r2SCAN+rVV10 gives SnReSe4 (space group P-6m2, No. 187) (+3.6% shear, axes [11-20] and [1-100]) a N(E) within ~0.2 eV of EF of 0.443 states/eV per atom.
rSCAN predicts that RuNiAl3 (space group I4mm, No. 107) (at a pressure of 2.5 GPa) has a N(E) within ~0.2 eV of EF of 0.300 states/eV per atom.
DFT (LDA) gives B2 rhodium aluminide (space group Pm-3m, No. 221) a N(E) within ~0.2 eV of EF of 0.253 states/eV per atom, a shear modulus (VRH average) of 103.7 GPa, an aggregate Young's modulus Y (VRH) of 269.7 GPa, an elastic constant C11 of 331.5 GPa, an elastic constant C12 of 172.7 GPa and an elastic constant C44 of 123.9 GPa.
DFT (LDA) predicts that Fe2Co4InAl (space group R-3m) (remark: doubtful) has a N(E) within ~0.2 eV of EF of 0.396 states/eV per atom and a spin polarization P close to the Fermi level of 18.33 %.